DFT results

Within PET-OMAD-S (machine-learned potential), Ta2NbC3 (C2/m) is found to have an E_f of -0.67 eV per atom.
SnSi2 (I4/mmm) was studied in PBE (remark: doubtful: it includes the strain energy of another functional's geometry), where its E_f equals 0.40 eV per atom.
SnZn3O4 (Cm) was studied in PBEsol, where its E_f equals -1.36 eV per atom.
Within PBE, ordered Cd0.75Hg0.25Te (P-43m) is found to have an E_f of -0.38 eV per atom.
ordered ZnTe0.5Se0.25S0.25 (P-42m) was studied in PBE+D3, where its E_f equals -0.57 eV per atom.
Within PBEsol, GePb2SiC3Sn (Pmm2) is found to have an E_f of 0.89 eV per atom.
Within rev-vdW-DF2, Sb2Ge3O9 (P63/m) is found to have an E_f of -1.66 eV per atom.
Within PBEsol, ordered In0.75Ga0.25P0.25As0.5Sb0.25 (Pm) is found to have an E_f of -0.17 eV per atom.
Within r2SCAN+rVV10, an atomically thin sheet of PbSiCTe (R3m) (1 layer) is found to have an E_f of 0.61 eV per atom.
W2MoGeSi5 (Cm) was studied in PBE (remark: doubtful: it includes the strain energy of another functional's geometry), where its E_f equals -0.25 eV per atom.
Within r2SCAN, MoCrSi2 (P21) is found to have an E_f of -0.17 eV per atom.
ordered In0.25Ga0.75As0.5Sb0.5 (P3m1) was studied in r2SCAN, where its E_f equals -0.25 eV per atom.